DFT results

crystal & space group & case & measured & theory & remark & result \\
\hline
(10$\bar{1}$4) In$_{3}$Te$_{4}$ surface & R$\bar{3}$m & outermost layer Te, subsurface In & - & r2SCAN+rVV10 & - & directionally averaged tensile surface stress 0.5 N/m \\
rutile SnO$_{2}$ & P4$_{2}$/mnm & substitutional nickel on the tin site & - & r2SCAN with HSE06 band edges & - & ZPL (h⁺ capture at q = -1) 1.98 eV; E$_{rel}$ (h⁺ capture at q = -1) 0.66 eV; mean energy of the phonons coupled to hole capture by a centre of charge -1 64 meV; S (Huang–Rhys, lower bound) for h⁺ capture at q = -1 10.3; classical hole capture barrier from the configuration coordinate diagram (initial charge -1) 0.67 eV; emission peak energy for radiative hole capture in charge state -1 1.33 eV \\
Ba$_{4}$Ti$_{3}$O$_{10}$ & Fmm2 & substitutional fluorine on the oxygen site, 8c site (0, 0.2, 0.52) & - & r2SCAN with HSE06 band edges & - & (+1/0) CTL above the VBM 3.37 eV; (+1/0) CTL below the CBM 0.47 eV \\
Y$_{0.767}$Zr$_{0.233}$N & Fm$\bar{3}$m & statistically disordered mixed crystal & - & r²SCAN & - & average nearest-neighbor distance d(Zr–N) 2.33 Å; average nearest-neighbor distance d(Y–N) 2.43 Å \\
Mg$_{2}$ZnN$_{2}$ & I4/mmm & zinc monovacancy, host decomposition products as atomic reservoirs & - & r2SCAN with HSE06 band edges & further charges may be stable & defect formation enthalpy with the Fermi energy at midgap 1.67 eV \\
(010) La$_{3}$InTe$_{6}$ surface & Cmc2$_{1}$ & outermost layer 2 Te, subsurface Te, from the bulk band edges & - & HSE06 & - & electron affinity 4.11 eV \\
pre-perovskite PbTiO3 & I4/m & (100) surface, ending in Pb (out of PbO) over O, O, O (out of PbO) and PbTi, from the bulk band edges & PbTiO3 (P4mm): ionisation energy = 6.9 eV (valence band maximum relative to vacuum) & HSE06 & - & ionization potential 5.60 eV \\
SrSc$_{2}$S$_{4}$ & Pnma & sulfur monovacancy, 4c site (0.38, 0.25, 0.53), most favorable growth conditions for this defect & - & r2SCAN with HSE06 band edges & further charges may be stable & defect formation enthalpy with the Fermi energy at midgap 0.32 eV \\